Simulation summary

GaSb₂O₄Br (P4/mmm) / MACE-MPA-0 (machine-learned potential) / energy of formation: -1.4 eV/atom
Zr₃NbZn₂ (P4/mmm) / MACE-MPA-0 (machine-learned potential) / energy of formation: -0.2 eV/atom
In₄GaP₄Bi (Imm2) / PET-MAD-S 1.6 (machine-learned potential) / energy of formation: -0.3 eV/atom
Hf₂Au₃Li (P4mm) / MACE-MPA-0 (machine-learned potential) / energy of formation: -0.4 eV/atom
Cd₄SbAs₃Br₄ (Cm) / HSE06+D3(BJ) (remark: doubtful: it relaxed to a cell whose proportions differ from the given one's by over 8%) / energy of formation: -0.5 eV/atom
TiAgCu₄ (F-43m) / HSE06 / energy of formation: 0.0 eV/atom
CsYHgBr₆ (P312) / LDA (remark: doubtful: it relaxed to a cell whose proportions differ from the given one's by over 8%) / energy of formation: -1.7 eV/atom
YNiGe2 (R-3m) / LDA / energy of formation: -0.8 eV/atom